Computed values

formula, symmetry, system, method, remark, result, measured
Be₂CdZn₃Te₆, "P3m1, no. 156", [11̄00]–[112̄0] shear strain: +4.5%, DFT-HSE06, -, calculated lowest direct band-gap energy E_dir 2.049 eV; strain energy E_s 4.955 meV per atom; shear stress 1.200 GPa, -
GePtO4, Cmmm, -, DFT-HSE06, -, calculated lowest direct band-gap energy E_dir 1.216 eV, -
MgCdZn₂S₄, "Cm, no. 8", biaxially strained by +2.4% in the (001) plane, TM, -, calculated lowest direct band-gap energy E_dir 1.967 eV, -
CN, "Pnnm, no. 58", -, DFT (LDA), -, calculated lowest direct band-gap energy E_dir 4.689 eV, -
rock-salt ZnO, Fm-3m, +0.75% uniaxial strain along [001], SCAN+rVV10, -, calculated lowest direct band-gap energy E_dir 2.881 eV, unstrained ZnO (P63mc): band gap = 3.4 eV (298 K)
AgGa₂S₃I, "Cm, no. 8", -, DFT-r2SCAN, -, calculated lowest direct band-gap energy E_dir 1.583 eV, -
Cu₂Sc₂STe₃, "C2, no. 5", biaxially strained by +1.5% in the (100) plane, r2SCANh+SOC, -, calculated lowest direct band-gap energy E_dir 1.137 eV; strain energy E_s 3.054 meV per atom; avg. in-plane stress (+ = tension) 1.350 GPa, -
RbLi2BiBr3Cl3, P1, -, evGW0@r2SCAN, -, calculated lowest direct band-gap energy E_dir 6.057 eV, -
ZnAlPS, R3m, -1% biaxial strain in the (10-10) plane, PBE0-1/3, -, calculated lowest direct band-gap energy E_dir 4.409 eV, -
Li₄SrAs₂, "R3̄m, no. 166", -, DFT-HSE06, -, calculated lowest direct band-gap energy E_dir 2.141 eV, -
TiCoAg, "I4mm, no. 107", -, HSE12s, doubtful, calculated lowest direct band-gap energy E_dir 0.620 eV, -
RbAg2RhF6, R-3, -0.8% biaxial strain in the (11-20) plane, r2SCANh, -, calculated lowest direct band-gap energy E_dir 3.420 eV, -